Calculated properties

Calculations on a phosphorus substitutional on germanium (P_Ge) (site 1 of 3) in Ge5Ni2Pt3Ti5 (space group C2, monoclinic) (on 1 of 10 sublattice sites) with WC (remark: doubtful: it includes the strain energy of another functional's geometry) yield a ΔE_sub of 0.03 eV.

Calculations on a sodium substitutional on titanium (Na_Ti) in MoSi2-type PdTi2 (space group I4/mmm, tetragonal) (on 1 of 18 sublattice sites) with MACE-MPA-0 (machine-learned potential) yield a ΔE_sub of 2.51 eV.

Calculations on Cd substituting for Al in CaAlB3O7 (space group Cmme) (1 in 4) with hybrid DFT (HSE06) yield a ΔE_sub of 8.18 eV.

With r²SCAN+SOC, we obtain for a tin substitutional on gallium (Sn_Ga) (site 5 of 7) in AlGa7Sb8 (space group Cm, monoclinic) (on 1 of 21 sublattice sites) (remark: doubtful: it includes the strain energy of another functional's geometry) a ΔE_sub of 1.07 eV.

Calculations on Cd substituting for Al (6-fold site) in Ba3Mg2Al7 (space group R-3m) (1 in 28) with TM yield a ΔE_sub of 0.09 eV.

Calculations on a vanadium substitutional on tantalum (8-fold site) in Al3Ta4 (space group P6/mmm, hexagonal) (on 1 of 16 sublattice sites) with MACE-MPA-0 (machine-learned potential) yield a ΔE_sub of 0.01 eV.

With PET-OMat-S (machine-learned potential), we obtain for a cadmium substitutional on indium (Cd_In) in InPb3Zr5 (space group P63/mcm, hexagonal) (on 1 of 4 sublattice sites) a ΔE_sub of 0.34 eV.

Calculations on a tantalum substitutional on platinum (Ta_Pt) (site 1 of 2) in D0c AlPt3 (on 1 of 24 sublattice sites) with PET-OMAD-S (machine-learned potential) yield a ΔE_sub of -0.48 eV.

With hybrid DFT (HSE06), we obtain for a zirconium substitutional on niobium (Zr_Nb) in Mo6NbTaTi (space group Fmm2, orthorhombic) (on 1 of 4 sublattice sites) (remark: doubtful: it includes the strain energy of another functional's geometry) a ΔE_sub of 0.83 eV.

With DFT (r2SCAN), we obtain for S substituting for P (site 1 of 3) in In3P2As (space group P1) (1 in 12) (remark: doubtful) a ΔE_sub of -0.07 eV.

With DFT (r2SCAN), we obtain for an oxygen substitutional on sulfur (O_S) in CuHfNS (space group R-3m, rhombohedral) (on 1 of 8 sublattice sites) a ΔE_sub of -0.79 eV.

With DFT-PBEsol, we obtain for a lead substitutional on magnesium (Pb_Mg) in Al7Ba2Mg (space group P-4m2, tetragonal) (on 1 of 4 sublattice sites) a ΔE_sub of 0.00 eV.

Calculations on a sulfur substitutional on oxygen (S_O) (site 4 of 8) in Cd2Mg3O8Zn3 (space group Cm, monoclinic) (on 1 of 16 sublattice sites) with DFT-PBEsol yield a ΔE_sub of 3.24 eV.

With DFT-PBEsol, we obtain for a bismuth substitutional on selenium (Bi_Se) (next to 3 Cu and 1 Ge) in orthorhombic Cu2GeSe3 (on 1 of 15 sublattice sites) (remark: doubtful: it relaxed to a cell whose proportions differ from the given one's by over 8%) a ΔE_sub of 1.57 eV.

Calculations on a niobium substitutional on tungsten (Nb_W) in Cr2VW (space group P4/mmm, tetragonal) (on 1 of 8 sublattice sites) with OFR2 (remark: doubtful: it includes the strain energy of another functional's geometry) yield a ΔE_sub of 0.31 eV.

Calculations on a bismuth substitutional on tellurium (Bi_Te) (next to 1 Hg and 3 Zn) in BeHg3Te6Zn2 (space group Cm, monoclinic) (on 1 of 18 sublattice sites) with MS-B86bl (remark: doubtful: it includes the strain energy of another functional's geometry) yield a ΔE_sub of 1.62 eV.